Simulation summary

ordered Zr0.5Hf0.25Ti0.25O2 in Immm
functional: MACE-MPA-0 (machine-learned potential)
mixing energy relative to ZrTiO4 and ZrHfO4 in the Cmmm structure: 9.247 meV atom⁻¹